{"compound": "perovskite SrTiO₃:Ta,N (1 Ta_Ti + 1 N_O per 8 f.u.)", "system": "minimum-energy configuration among those sampled, fully optimized, P1 symmetry, a ≤ b ≤ c in pseudocubic notation", "method": "r²SCAN+rVV10", "remark": "this method missed its lab check; the cell is polar, so this may be a frozen ferroelectric's response; omits the quantum motion that keeps real SrTiO3 non-polar", "soft-mode share of the ionic permittivity along c": 0.20}